Q: What does r2SCAN with HSE06 band edges give for Te on P's site in GaAl3P4 [P-43m] (an ordered alloy) (remark: a further charge may be stable; this method missed its lab check)?
A: The q_max (stable charge states) is 1 e and the minimum stable charge q_min is 0.00 e.